Calculated properties

PtV2C in P6_3/mmc by r²SCAN → shear modulus 128 GPa, Young's modulus 330 GPa
B6O in Cmcm by r²SCAN → shear modulus 222 GPa, Young's modulus 506 GPa; vs lab value: B6O (R-3m): shear modulus 198 GPa (ceramic, 298 K, with <1% B2O3, extrapolated to zero porosity), Young's modulus 459 GPa (ceramic, 298 K, with <1% B2O3, extrapolated to zero porosity)
FeSO4·4H2O in P21/c by r2SCAN+U+rVV10 → shear modulus 14 GPa, Young's modulus 39 GPa
cesium magnesium bromide in P6_3/mmc by r2SCAN+rVV10 → shear modulus 8 GPa, Young's modulus 21 GPa
CuMg2IrO6 in P21/c by r2SCAN+U → shear modulus 64 GPa, Young's modulus 166 GPa
TiSnSb in Fddd by r²SCAN → shear modulus 54 GPa, Young's modulus 134 GPa
KSc2F7 in Cmmm by r²SCAN → shear modulus 38 GPa, Young's modulus 99 GPa
CeHf7O16 in P1 by r²SCAN → shear modulus 104.8 GPa, Young's modulus 270 GPa
TaSc3N4 in Cmmm by r²SCAN → shear modulus 188 GPa, Young's modulus 450 GPa
AlZn3Ti4 in Pmmm by r²SCAN → shear modulus 68 GPa, Young's modulus 170 GPa
Zr3Pd4Bi4 in P-43m by r²SCAN → shear modulus 38 GPa, Young's modulus 100 GPa
TiGe in Pnma by PBEsol → shear modulus 80.7 GPa, Young's modulus 203 GPa
Er2CoRu3Ge4 in P-4m2 by r²SCAN → shear modulus 66 GPa, Young's modulus 172 GPa
NiTh2Si2 in C2/m by r²SCAN → shear modulus 53 GPa, Young's modulus 138 GPa
D019 InTi3 in P6_3/mmc by r²SCAN → shear modulus 49 GPa, Young's modulus 130 GPa
AgMg2InTe4 in I-42m by r2SCAN+rVV10 → shear modulus 13 GPa, Young's modulus 35 GPa